DFT results

## Cs2TeCl4Br2 in I4/mmm
r2SCAN+SOC results
hole effective mass (harmonic mean over directions): 1.689 m_e

## InGaSe3 in P21/m, sheet, 3 layers
r2SCAN+D3(BJ) results
hole effective mass (harmonic mean over directions): 0.569 m_e

## HgSnSe2 in #160
HLE17 results
remark: doubtful
hole effective mass (harmonic mean over directions): 2.399 m_e

## FeNaFr2Cl6 in #225
r2SCAN results
remark: doubtful
hole effective mass (harmonic mean over directions): 2.166 m_e

## Ge2Bi2Se5 in #164
r2SCAN+rVV10 results
hole effective mass (harmonic mean over directions): 0.236 m_e

## Sr3BaPo4 in #221
PBEsol+D3 results
hole effective mass (harmonic mean over directions): 0.232 m_e
shear modulus (VRH average): 20.94 GPa
isotropic Young's modulus in the Voigt–Reuss–Hill (VRH) scheme: 52.73 GPa
Γ-point frequency of the computational cell's topmost phonon branch: 123.1 1/cm
BaPo–SrPo mixing energy (Fm-3m endmembers as reference): 17.25 meV/atom
Poisson's ratio νH in the Hill approximation: 0.259

## 9R-BaSiO3
r2SCAN results
hole effective mass (harmonic mean over directions): 1.899 m_e

## ZnYPS in #166, atomically thin sheet, 1 monolayer
rev-vdW-DF2 results
hole effective mass (harmonic mean over directions): 0.208 m_e

## InRhF6 in C2/m, sheet, 3 layers
optB88-vdW results
hole effective mass (harmonic mean over directions): 4.807 m_e

## In2ZnMgSi2N6 in #1
LDA results
remark: doubtful
hole effective mass (harmonic mean over directions): 0.884 m_e

## WMo3Cu4O14 in #1
PBEsol results
remark: doubtful: the cell isn't fully relaxed
hole effective mass (harmonic mean over directions): 1.966 m_e
shear modulus (VRH average): 19.23 GPa
isotropic Young's modulus in the Voigt–Reuss–Hill (VRH) scheme: 52.24 GPa
Γ-point frequency of the computational cell's topmost phonon branch: 930.4 1/cm
Cu2Mo2O7–Cu2W2O7 mixing energy (P-1 endmembers as reference): -1.988 meV/atom
Poisson's ratio νH in the Hill approximation: 0.358

## Pb6S2SeTe3 in #12
PBEsol results
remark: doubtful
hole effective mass (harmonic mean over directions): 0.106 m_e

## Zn2Ca2SrBaN4 in #38
r2SCAN+SOC results
remark: doubtful
hole effective mass (harmonic mean over directions): 0.816 m_e

## MgCa3SO3 in #38
mBJ results
hole effective mass (harmonic mean over directions): 0.965 m_e

## ZnCdMg2Te4 in #8
HSE06 results
hole effective mass (harmonic mean over directions): 0.400 m_e

## Ga4Se3Te3 in #8
WC results
hole effective mass (harmonic mean over directions): 0.882 m_e

## CuRbCs4Sb2 in #166
PBEsol results
hole effective mass (harmonic mean over directions): 0.848 m_e
shear modulus (VRH average): 4.22 GPa
isotropic Young's modulus in the Voigt–Reuss–Hill (VRH) scheme: 11.52 GPa
elastic tensor component C11: 25.34 GPa
elastic tensor component C12: 12.23 GPa

## RbAgI2 in I-4m2
r2SCAN+SOC results
hole effective mass (harmonic mean over directions): 0.675 m_e

## ZrSnBr6 in #12, atomically thin sheet, 2-layer-thick film
LDA results
remark: doubtful
hole effective mass (harmonic mean over directions): 0.278 m_e

## ScLaO3 in #187
PBEsol results
hole effective mass (harmonic mean over directions): 1.465 m_e

## Mg4HgCdS4Se2 in #6
AK13 results
hole effective mass (harmonic mean over directions): 0.621 m_e

## Fe4As3PSe4 in #1
r2SCAN results
hole effective mass (harmonic mean over directions): 1.696 m_e
FePSe–FeAsSe mixing energy (P21/c endmembers as reference): 7.902 meV/atom

## BSe in #160, atomically thin sheet, 4-layer-thick film
TASK results
hole effective mass (harmonic mean over directions): 7.343 m_e

## Al4Se5S in #8
r2SCAN results
hole effective mass (harmonic mean over directions): 1.079 m_e
Al2S3–Al2Se3 mixing energy (Imm2 endmembers as reference): 1.929 meV/atom